First-principles data

[DFT-HSE06] ferroelectric orthorhombic hafnia, La replacing Hf adjacent to F replacing O, charge -1, spin 1/2, on the O site with 3 Hf at a mean 2.10 Å, about C1 symmetry, nucleus: F with 2 Hf at 2.15 to 2.17 Å and 1 La at 2.47 Å, part of the defect, 2.15 Å from the atom with the most spin (remark: this charge is never the stable one; the electron may be partly the host's own; in a test radical the isotropic part was over 25% off the all-electron value): Fermi contact hyperfine constant for ¹⁹F = -2.80 MHz, ¹⁹F axial hyperfine parameter (A∥ − a_iso)/2 = 3.73 MHz
[DD-PBE0 on HSE06 geometries] theta-aluminum oxide (C2/m), F replacing O adjacent to F replacing O, charge +1, spin 1/2, on the O site with 3 Al at a mean 1.83 Å and the O site with 3 Al at a mean 1.79 Å, about C1 symmetry, nucleus: F with 3 Al at 1.84 to 1.98 Å, part of the defect, 1.9 Å from the atom with the most spin (remark: this charge is never the stable one): Fermi contact hyperfine constant for ¹⁹F = 1631 MHz, ¹⁹F axial hyperfine parameter (A∥ − a_iso)/2 = 123 MHz, Voronoi atomic spin population ρ = 0.109 electrons
[DFT-HSE06] cubic Y2O3 (Ia-3), F on O's site next to a vacancy of O, charge 0, spin 1/2, about C1 symmetry, nucleus: F with 4 Y at 2.33 to 2.58 Å, part of the defect, 2.58 Å from the atom with the most spin (remark: in a test radical the isotropic part was over 25% off the all-electron value): Fermi contact hyperfine constant for ¹⁹F = 72.3 MHz, ¹⁹F axial hyperfine parameter (A∥ − a_iso)/2 = 10.1 MHz
[DFT-HSE06] wurtzite gallium nitride, interstitial F adjacent to Mn replacing Ga, charge +2, spin 1/2, about Cs symmetry, nucleus: F with 2 Ga at 1.91 Å and 1 N at 2.04 Å, part of the defect, 3.1 Å from the atom with the most spin (remark: may be spin-contaminated; in a test radical the isotropic part was over 25% off the all-electron value): Fermi contact hyperfine constant for ¹⁹F = -293 MHz, ¹⁹F axial hyperfine parameter (A∥ − a_iso)/2 = -106 MHz
[PBEsol on HSE06 geometries] 4H-silicon carbide, Si-on-C antisite adjacent to F replacing C, 4H polytype, charge 0, spin 1/2, on the quasi-cubic site of C and the quasi-cubic site of C, about C1 symmetry, nucleus: F with 1 Si at 1.62 Å, part of the defect, 2.19 Å from the atom with the most spin (remark: in a test radical the isotropic part was over 25% off the all-electron value): Fermi contact hyperfine constant for ¹⁹F = 422 MHz, ¹⁹F axial hyperfine parameter (A∥ − a_iso)/2 = 39.7 MHz
[DFT-HSE06] IGZO (InGaZnO4) (P2/m), interstitial F adjacent to Li replacing Zn, Ga and Zn ordered in rows, charge +1, spin 3/2, about C1 symmetry, nucleus: F with 1 Li at 1.87 Å, 1 Ga at 1.92 Å and 1 Zn at 1.99 Å, part of the defect, 2.32 Å from the atom with the most spin (remark: in a test radical the isotropic part was over 25% off the all-electron value): Fermi contact hyperfine constant for ¹⁹F = 32.4 MHz, ¹⁹F axial hyperfine parameter (A∥ − a_iso)/2 = -17.8 MHz